DFT results

formula  symmetry  case  theory  remark  result
GaAs  -  +1.2% uniaxial strain along [111]  PBEsol  -  strain energy 1.128 meV per atom; uniaxial normal stress (compression negative) 1.548 GPa
ordered Mg$_{0.5}$Zn$_{0.5}$O  P$\bar{6}$m2  +1% biaxial strain in the (10-10) plane  PET-OMat-S+D3(BJ) (machine-learned potential)  -  strain energy 1.146 meV per atom; mean in-plane normal stress in the tension-positive convention 1.606 GPa
anti-Ruddlesden–Popper Ca4As2O  I4/mmm  -  DD-RSH-CAM  -  calculated min. direct gap 2.409 eV
CuNaS  P6$_{3}$/mmc  -  PBEsol  -  V/N 18 Å³ per atom
PtRuSc$_{2}$  P4/mmm  -  PET-OMAD-S (machine-learned potential)  -  V/N 16 Å³ per atom
PtHfSr$_{2}$O$_{6}$  C2/m  +3% biaxial strain in the (001) plane, other dimensions held  HSE06  -  calculated min. direct gap 3.287 eV
ordered Sn$_{0.125}$Ge$_{0.625}$Si$_{0.25}$  Pmm2  -  PBEsol  without LO-TO splitting  highest phonon wavenumber at q = 0 (without LO–TO splitting) 388 cm⁻¹
ScLuSe$_{2}$  P4/mmm  -  PBEsol  -  softest optical mode frequency at q = 0 (negative if unstable) 41.65 cm⁻¹
Ni$_{3}$MgB  Pm$\bar{3}$m  -  LAK  -  heat of formation -0.2 eV/atom
Ga$_{2}$CrS$_{4}$  P$\bar{3}$m1  +1.5% biaxial strain in the (0001) plane, other dimensions held  HSE06  -  magnetization M 0.6 μB per atom
ScTlF$_{6}$  R$\bar{3}$  +3.6% uniaxial strain along [0001], other dimensions held  r2SCAN  -  static dielectric constant ε$_{0}$ 8
ordered Sn$_{0.625}$Si$_{0.375}$  Cm  -  GFN1-xTB (tight binding)  -  V/N 29 Å³ per atom
Bi$_{2}$GaAu$_{3}$  I4/mmm  -  optB88-vdW  -  calculated electronic band gap 0.0 eV
Sc3CoAl3Si2  P-62m  -  r2SCAN  -  heat of formation -0.8 eV/atom
RhTa  P2$_{1}$/m  -  r2SCAN  -  average DOS within approximately ±0.2 eV of the Fermi level 0.619 states/eV per atom; average Fermi velocity 4.955 10⁵ m/s; direction-averaged ω$_{p}$ 5.375 eV; product of resistivity and electron mean free path, averaged over directions 9.598 10⁻¹⁶ Ω m²; E − E(P4/mmm) 0.05 meV per atom
TiNH  F$\bar{4}$3m  -  r2SCAN  doubtful: the cell's symmetry or starting geometry may have kept it from a lower structure; without LO-TO splitting  highest phonon wavenumber at q = 0 (without LO–TO splitting) 1132 cm⁻¹
NiPt$_{2}$Si$_{6}$  P$\bar{3}$m1  -  SevenNet-l3i5 (machine-learned potential)  -  heat of formation -0.4 eV/atom
body-centered cubic Li  -  -1.2% uniaxial strain along [001]  HISS  -  average DOS within approximately ±0.2 eV of the Fermi level 0.395 states/eV per atom; average Fermi velocity 10.37 10⁵ m/s; strain energy -0.146 meV per atom; uniaxial normal stress (compression negative) 0.061 GPa
Y3Fe2Cd  P4/mmm  on the lattice of Y3Fe2Zn  HSE06  -  calculated electronic band gap 0.0 eV
Ge2ZrTiO8  Cmm2  on the lattice of Hf2ZrTiO8  LDA  -  calculated min. direct gap 1.426 eV
LiCaAs  I4/mmm  -  PBEsol  -  average DOS within approximately ±0.2 eV of the Fermi level 0.192 states/eV per atom; Hill shear modulus 26.81 GPa; E$_{Hill}$ 66.85 GPa; elastic constant C$_{11}$ 88.92 GPa; elastic constant C$_{12}$ 33.92 GPa; elastic constant C$_{13}$ 13.85 GPa
CuSi  Immm  at 5 GPa  r2SCAN  -  first-shell Cu bond distance (max.) 2.704 Å; volumetric change -3.710 %
HgF$_{2}$  Pnma  +3% uniaxial strain along [100], other dimensions held  PET-OMAD-S+D3(BJ) (machine-learned potential)  -  strain energy 4.539 meV per atom; uniaxial normal stress (compression negative) 3.720 GPa
FeFrF$_{6}$  R$\bar{3}$m  -  B3LYP  -  maximum site-projected spin moment 2.542 Bohr magnetons
ZrCdO$_{3}$  Pnma  -  SevenNet-0 (machine-learned potential)  without LO-TO splitting  highest phonon wavenumber at q = 0 (without LO–TO splitting) 715 cm⁻¹
Cu2HgSiSe4  I-42m  -  r2SCAN  -  heat of formation -0.4 eV/atom
PbClI  Pnma  -  evGW0@PBEsol  -  calculated min. direct gap 3.584 eV
B1 HfN  -  +2% biaxial strain in the (111) plane  MS-PBEl  -  ab-plane ρ × λ 6.825 10⁻¹⁶ Ω m²; ρ$_{0λ}$ along c 7.009 10⁻¹⁶ Ω m²; strain energy 13.29 meV per atom; mean in-plane normal stress in the tension-positive convention 9.246 GPa
Ag$_{3}$Cu$_{3}$Pt$_{2}$  Fmmm  -  HSE12  doubtful: the cell and its end members may not have kept one structure  PtCu$_{3}$–PtAg$_{3}$ mixing energy (Pm$\bar{3}$m endmembers as reference) 60.06 meV per atom
Zr6GaAl  P-6m2  -  LAK  -  average DOS within approximately ±0.2 eV of the Fermi level 0.744 states/eV per atom
Sn6Se5Te  C2/m  -  PET-OMAD-S (machine-learned potential)  -  heat of formation -0.4 eV/atom
ordered Sc$_{0.25}$Al$_{0.75}$N  P3m1  -1% biaxial strain in the (0001) plane  vdW-DF2  -  calculated min. direct gap 2.913 eV